Ag2IrTi (P4/mmm) / r2SCAN / total magnetic moment per atom: 0.2 μB/atom